Compound & Symmetry & Case & Method & Remark & ΔE$_{sub}$ [eV] \\
\hline
AgSrO$_{2}$ & P4/mmm & substitutional Au impurity at the Ag site, 1-in-8 replacement & SG4 & - & 0.00 \\
haradaite (VSrSi$_{2}$O$_{7}$) & - & substitutional P impurity at the O site (site 4 of 4), 1-in-28 replacement & WC & doubtful: it includes the strain energy of another functional's geometry & 6.21 \\
ScCo2ZnGe2 & P-3m1 & Ga substituting for Zn, 1 in 6 & DFT-r2SCAN & - & -0.07 \\
TaCo7 & Fm-3m & Mo substituting for Ta, 1 in 4 & SevenNet-l3i5 (machine-learned potential) & - & 0.84 \\
Zn$_{2}$Hg$_{2}$CdSe$_{5}$ & F222 & substitutional Sb impurity at the Se site (next to 2 Hg and 2 Zn), 1-in-15 replacement & BEEF-vdW & doubtful: it includes the strain energy of another functional's geometry & 1.67 \\
InPd$_{2}$Zr$_{2}$Sb & I-42d & substitutional Co impurity at the Pd site, 1-in-8 replacement & DFT-HSE06 & doubtful: it includes the strain energy of another functional's geometry & 1.79 \\
Mg3Nb6O11 & P-3m1 & Lu substituting for Mg (6-fold site), 1 in 6 & DFT-PBEsol & - & -0.56 \\
ScTe & P6$_{3}$/mmc & substitutional Cd impurity at the Sc site, 1-in-16 replacement & DFT-PBEsol & - & 2.31 \\
L12 SnPt$_{3}$ & - & substitutional Ni impurity at the Sn site, 1-in-8 replacement & DFT-HSE06 & doubtful & 1.92 \\
A15 AuV$_{3}$ & Pm-3n & substitutional Mg impurity at the Au site, 1-in-8 replacement & r2SCAN+SOC & - & 1.69 \\
Cu$_{2}$Ca$_{2}$Sr & P4/mbm & substitutional Y impurity at the Sr site, 1-in-6 replacement & rev-vdW-DF2 & doubtful: it includes the strain energy of another functional's geometry & -0.19 \\
AuNaO$_{2}$ & Cmcm & substitutional Mg impurity at the Au site, 1-in-8 replacement & DFT-PBEsol & - & -3.74 \\
Al$_{7}$InP$_{4}$As$_{4}$ & Pm & substitutional Ge impurity at the P site (site 2 of 4), 1-in-16 replacement & DFT-HSE06 & doubtful: it includes the strain energy of another functional's geometry & 2.76 \\
Fe$_{5}$Ge$_{3}$ & P6$_{3}$/mcm & substitutional In impurity at the Ge site, 1-in-12 replacement & PET-OMat-S (machine-learned potential) & - & 1.33 \\
Sn$_{3}$Co$_{2}$RuSc$_{3}$ & P-62m & substitutional In impurity at the Sn site, 1-in-9 replacement & DFT-PBEsol & - & 0.71 \\
kesterite Cu2ZnGeS4 & I-4 & Hf substituting for Cu (site 1 of 2), 1 in 10 & MACE-MPA-0 (machine-learned potential) & doubtful & -0.48 \\
Sn$_{2}$In$_{6}$Au$_{7}$ & R3 & substitutional Sb impurity at the Sn site (10-fold site), 1-in-4 replacement & OFR2 & doubtful: it includes the strain energy of another functional's geometry & -0.07 \\
MoP & P3m1 & substitutional Mg impurity at the Mo site, 1-in-18 replacement & PET-MAD-S 1.6 (machine-learned potential) & - & 1.11 \\
MoNa$_{2}$O$_{4}$ & Fddd & substitutional vanadium impurity at the Mo site, 1-in-4 replacement & DFT-HSE06 & - & 1.15 \\
1T-HfTe$_{2}$ & - & substitutional Ni impurity at the Hf site, 1-in-9 replacement & DFT-r2SCAN & doubtful: it includes the strain energy of another functional's geometry & 3.43 \\
Ta$_{2}$ScYO$_{8}$ & C2 & substitutional N impurity at the O site (site 4 of 4), 1-in-16 replacement & DFT-PBEsol & - & 5.39 \\
D022 Al$_{3}$Ta & - & substitutional Nb impurity at the Al site (site 1 of 2), 1-in-27 replacement & DFT-HSE06 & - & 1.10 \\
RhMoZrHf & P4mm & substitutional Ag impurity at the Rh site, 1-in-8 replacement & optB88-vdW & doubtful: it includes the strain energy of another functional's geometry & 1.56 \\
AlWO$_{4}$ & Cmmm & substitutional Au impurity at the W site, 1-in-4 replacement & DFT (LDA) & - & 7.28 \\